We ran DFT-PBEsol on LiNbO2 [P63/mmc] (+1% uniaxial strain along [11-20]) and found that its strain-induced change in total energy is 1.064 meV/atom and its tension-positive uniaxial stress is 3.988 GPa.

When CaTeO4 [P2/c] is calculated with r²SCAN+D3(BJ)-ATM, the lowest zone-center optical phonon frequency (negative if imaginary) is 91.41 cm⁻¹, the mean electronic dielectric constant ε∞ is 3.522 and the isotropically averaged refractive index n(λ → ∞) is 1.877.

When Cd2La [Fd-3m] is calculated with DFT-PBEsol (remark: without LO-TO splitting), the highest phonon wavenumber at q = 0 (without LO–TO splitting) is 168 cm⁻¹.

When SnAu3Sr2 [R-3m] is calculated with r²SCAN+D3(BJ)-ATM+SOC, the mean density of states in a window of roughly ±0.2 eV centred on EF is 0.407 states/eV per atom.

When RhIr2Te3S6 [C2/m] is calculated with DFT-PBEsol, the polycrystalline shear wave velocity is 1.269 km s⁻¹ and the ΘD (elastic) is 156.2 K.

We ran r²SCAN+SOC on Ag3ZrSc2 [P4/mmm] and found that its mean density of states in a window of roughly ±0.2 eV centred on EF is 0.970 states/eV per atom.

We ran DFT-PBEsol on NbZrHf2N4 [Pmmm] (remark: without LO-TO splitting) and found that its highest phonon wavenumber at q = 0 (without LO–TO splitting) is 550 cm⁻¹.

When CaGeIn4S8 [R3m] is calculated with DFT-PBEsol, the E_f is -0.72 eV atom⁻¹.

We ran PBEsol+DMFT on V2W [I4_1/amd] and found that its long-time d-shell moment in the paramagnet (maximum over sites) is 0.101 μB, its largest instantaneous d-shell moment m_inst is 1.837 μB and its quasiparticle mass enhancement is 1.157.

We ran OFR2 on BaPt2Zn2 [I4/mmm] and found that its calculated band gap is 0.00 eV.

When MgLiCsS2 [I-4m2] is calculated with PBE0, the volume per atom is 24.9 Å³ per atom.

When cubic NaBH4 [F-43m] is calculated with HSE06+BSE, the binding energy of the lowest zero-momentum exciton is 1.363 eV, the E_opt (first bright exciton) is 6.645 eV and the n at 589 nm including e–h interaction is 1.775. When NaBH4 (Fm-3m) is measured, the refractive index is 1.542 (at 589 nm, 298 K).

We ran DFT-PBEsol on ordered Mg0.5Zn0.5SnO3 [Imm2] (remark: doubtful) and found that its static εr is 8.8.

When Ni3PtSr2 [R-3m] is calculated with hybrid DFT (HSE06), the mean density of states in a window of roughly ±0.2 eV centred on EF is 0.351 states/eV per atom.

When Ca2In3GaTe8 [Pm] is calculated with HLE17, the average electron effective mass is 0.33 m_e.

When CuPt2W [P4/mmm] is calculated with EAM (force field), the lowest zone-center optical phonon frequency (negative if imaginary) is 70.40 cm⁻¹.

We ran PET-MAD-S 1.6 (machine-learned potential) on In4ZrY [F-43m] and found that its lowest zone-center optical phonon frequency (negative if imaginary) is 19.38 cm⁻¹.

When CrY2N [R-3m] ((0001) in-plane biaxial strain of +3%, no out-of-plane cell relaxation) is calculated with HSE12s, the mean density of states in a window of roughly ±0.2 eV centred on EF is 0.324 states/eV per atom, the spin polarization P close to the Fermi level is 9.87 %, the largest local spin magnetic moment μ_spin is 4.519 μB, the strain-induced change in total energy is 22.96 meV/atom and the average of the two in-plane principal stresses (tension taken as positive) is 5.580 GPa.

When Ca2AuIn [P4/mmm] is calculated with DFT (r2SCAN), the lowest zone-center optical phonon frequency (negative if imaginary) is 67.08 cm⁻¹.

We ran DFT (r2SCAN) on SrAs2Se2S2 [P1] and found that its average electron effective mass is 0.35 m_e.

We ran DFT-PBEsol on AlRuTa [I4mm] and found that its ΘD (elastic) is 393.3 K.

We ran HSE12s+SOC on InCuIrHf [F-43m] and found that its mean density of states in a window of roughly ±0.2 eV centred on EF is 0.531 states/eV per atom and its average Fermi velocity is 4.761 10⁵ m/s.

When cubic perovskite CsYbCl3 [Pm-3m] (+0.8% uniaxial strain along [110]) is calculated with hybrid DFT (HSE06), the calculated band gap is 3.16 eV.

We ran hybrid DFT (HSE06) on RhTiP [F-43m] and found that its calculated band gap is 1.67 eV.